First-principles data

According to PET-OMat-S (machine-learned potential), Co2MgSi (space group Fm-3m) has an energy of formation of -0.3 eV per atom.
At the LAK level, trigonal CuInNiSn2 (space group P3m1, trigonal) (remark: doubtful: it includes the strain energy of another functional's geometry) shows an energy of formation of 0.2 eV per atom.
At the PET-OMAD-S (machine-learned potential) level, trigonal Ag2CaSe2 (space group P-3m1, trigonal) shows an energy of formation of -0.8 eV per atom.
At the LDA level, trigonal GaN2Y (space group P3m1, trigonal) shows an energy of formation of -1.1 eV per atom.
At the RPA@r²SCAN level, orthorhombic V3W (space group Immm, orthorhombic) shows an energy of formation of 0.0 eV per atom.
According to PBEsol, monoclinic Ge3Ru2 (space group C2/c, monoclinic) (remark: doubtful: it relaxed to a cell whose proportions differ from the given one's by over 8%) has an energy of formation of -0.2 eV per atom.
At the r²SCAN level, orthorhombic Al5Ru6Sn (space group Cmmm, orthorhombic) shows an energy of formation of -0.6 eV per atom.
According to MS2, tetragonal CCoIr2Mg (space group P4/mmm, tetragonal) has an energy of formation of 0.0 eV per atom.
At the r²SCAN level, B2 SnTe shows an energy of formation of 0.0 eV per atom. Measurements on SnTe (Fm-3m) find a formation enthalpy of -14.5 kcal/mol (298 K).
According to PET-OMat-S (machine-learned potential), tetragonal FeMnNbSc (space group P4_2/mmc, tetragonal) has an energy of formation of -0.1 eV per atom.
At the PBEsol+D3(BJ) level, rhombohedral Ag6PS6Sb (space group R3, rhombohedral) shows an energy of formation of -0.2 eV per atom.
At the MACE-MPA-0 (machine-learned potential) level, rhombohedral Au2ScSn (space group R-3m, rhombohedral) shows an energy of formation of -0.6 eV per atom.